DD-RSH-CAM+SOC predicts that C20H8Br2Mn2O8S2 (space group P-1) has a calculated direct band gap of 4.775 eV.